{"compound": "W3Mo3Pt2", "space_group": "P-4m2", "system": "neutral Pt vacancy (next to 8 Mo and 4 W), 32-atom cell, from the pure elements", "method": "SCAN", "remark": "doubtful: it includes the strain energy of another functional's geometry", "defect formation energy [eV]": 4.98}
{"compound": "Y2AgGa9", "space_group": "P4/mmm", "system": "neutral vacant Ga site (Vac_Ga) (site 3 of 4), 24-atom cell, from the pure elements", "method": "PET-OMat-S (machine-learned potential)", "defect formation energy [eV]": 0.81}